DFT results

formula & space group & system & method & remark & result \\
\hline
perovskite CaTiO$_3$:Sn (2 Sn_Ti per 8 f.u.) & - & one quasi-random cell, stress-free, space group P21 & DD-PBE0 on r2SCAN+rVV10 geometries & not checked against measurements & calculated band-gap energy 4.17 eV \\
a single Cu adatom at a B step (with a triangular microfacet), with Co in every second site of its edge, of Cu(111) & - & - & DFT (PBEsol) & the same calculation in r2SCAN+rVV10 missed its lab check on barriers; a lower route may have been missed; the added element's arrangement is assumed & E$_a$ for step descent by exchange (initial state at the upper step edge) 0.191 eV \\
clean C54-TiSi$_2$(001) & - & Ge atom (bonded to 4 H, and to 2 Si and 2 Ti of the surface) of intact adsorbed GeH4, coverage 0.64 per nm² & RPBE ΔSCF on r2SCAN+rVV10 geometries & not checked against measurements; the thin slab distorts; the surface is metastable, as it has a lower form; partly dissociated, with a bond stretched by over 18%; a 3p hole stands in for the 3d one; at best metastable, as a reacted form is lower & Ge 3d5/2 binding energy shift relative to Ge bonded to 4 H in gas-phase GeH$_4$, with the work function of the adsorbate-free surface added -3.26 eV \\
reaction Ir(acac)(CO)2* → Ir(CO)2* + acac* on Al/Ir-terminated IrAl(110) & - & acac: acetylacetonate & rev-vdW-DF2 & this method missed its lab check; DFT didn't follow the whole path & activation energy from the adsorbed reactant 0.95 eV; saddle-point energy with respect to the gaseous reactant -1.77 eV \\
clean Mo(110) & - & reaction pyrrole → NC4H4* + H* (by N-H scission), 1.12 nm² cell, gas at 10 Pa & transition-state theory on rev-vdW-DF2//r2SCAN+rVV10 & this method missed its lab check on sticking probabilities; with estimated vibrations & log₁₀ of the net reaction rate per surface site (s⁻¹) at 150 °C, side reactions ignored 4.3; log₁₀ of the net reaction rate per surface site (s⁻¹) at 250 °C, side reactions ignored 4.4; log₁₀ of the net reaction rate per surface site (s⁻¹) at 350 °C, side reactions ignored 4.4; log₁₀ of the net reaction rate per surface site (s⁻¹) at 450 °C, side reactions ignored 4.4 \\
gas-phase dissociative electron attachment e⁻ + ZnMe(dmp) → Zn(dmp)⁻ (rearranged) + CH3 & - & dmp: 3-dimethylaminopropyl & B2GP-PLYP-D3(BJ)//ωB97X-D3(BJ) & not checked against measurements & E$_{th}$ (thermochemical, 0 K) 2.65 eV \\
diamond-cubic Ge & Fd-3m & Be migration by the interstitial mechanism, path: the lowest for long-range travel, charge +2 & hybrid DFT (HSE06) & the same calculation in r2SCAN missed its lab check & ΔV$_m$ (> 0 if the migration barrier rises under compression) -3.1 Å^3; slope of migration energy vs. tensile biaxial strain in the (001) plane 18 meV/%; strain sensitivity of the diffusion (migration) barrier, ∂E$_m$/∂ε, uniaxial stress along [110], tension positive 9 meV/% \\
(111) facet of MgO, hydroxylated to 13.1 bridging OH per nm² & - & C atom (in C6H6N; bonded to H and 2 C; one of 5 alike) of the adsorbed product of the step OH* + aniline → NHPh* + H2O, coverage 1.09 per nm² & PBEsol ΔSCF on r2SCAN+rVV10 geometries & not checked against measurements; the product may have lower forms & core-level C 1s binding-energy shift (relative to C bonded to H and 2 C in gaseous aniline, 1.39 and 1.40 Å from its heavy neighbours) -2.84 eV \\
non-crystalline Al$_2$O$_3$ carrying 7.2 OH per nm² of surface & - & surface O atom (bonded to S of the adsorbate; 1.1 Å below the adsorbate-free surface's top heavy atom) beside reacted SF4 (split into F2OS (with O from the slab, with no bond to the surface), HF (with H from the slab, with no bond to the surface) and F (on Al)), coverage 0.90 per nm² & r2SCAN ΔSCF on r2SCAN+rVV10 geometries & its lab check passed, but had no case like this; one small patch, and a learned potential made the glass; the surface is metastable, as it has a lower form; other products may be lower & BE(O 1s) relative to E$_{vac}$ of the surface prior to adsorption (single-line experimental calibration) 537.93 eV; O 1s relative binding energy (substrate line set to zero) 1.89 eV; initial-state contribution to the O 1s core-level shift relative to the substrate peak 1.45 eV; relaxation contribution to the O 1s chemical shift with respect to the substrate peak 0.44 eV \\
Cu_5 cluster on OH/H-terminated Si(100)-(2×1) (one OH and one H per dimer, all OH on the same side of the dimer row) & - & lowest form found, unreacted with the surface & rev-vdW-DF2 & the same calculation in r2SCAN+rVV10 missed its lab check; an atom lies within the surface; rests on an intact structure that is metastable against reacting with the surface & energy per atom above the bulk-metal reference 1.14 eV; cohesive energy per atom of the adsorbed cluster, including its bonding to the surface, vs. free atoms (positive = bound) 2.46 eV; dissociation energy into adsorbed 3-atom and 2-atom clusters 1.07 eV \\
α-cristobalite SiO2(101) with 4.9 Si-CH3 per nm² & - & F atom (in FXe; bonded to Xe) of reacted XeF2 (split into CH3FXe (with CH3 from the slab, with no bond to the surface) and F (on Si)), coverage 0.61 per nm² & r2SCAN ΔSCF on r2SCAN+rVV10 geometries & its lab check passed, but had no case like this; other products may be lower & BE(F 1s) relative to E$_{vac}$ of the surface prior to adsorption (single-line experimental calibration) 687.11 eV \\
LiRuIn$_2$ & Fm$\bar{3}$m, No. 225 & - & DFT (PBEsol) & not checked against measurements & EPC constant λ 0.309; electron–phonon transport coupling parameter 0.320; logarithmic average phonon frequency ω$_{log}$ 12.1 meV \\